Calculated properties

DFT (PBE) predicts that Sn4TeSe3 (Pm-3m) has a formation enthalpy of -0.37 eV atom⁻¹.
PW91 gives TiPtSi (Pnma, no. 62) (remark: doubtful: it includes the strain energy of another functional's geometry) a formation enthalpy of -0.96 eV atom⁻¹.
DFT (r2SCAN) predicts that NiPt3GeSi3 (Pm, no. 6) has a formation enthalpy of -0.58 eV atom⁻¹.
DFT (PBE) predicts that Li2TaNbO6 (R3, no. 146) (remark: doubtful: it includes the strain energy of another functional's geometry) has a formation enthalpy of -2.63 eV atom⁻¹.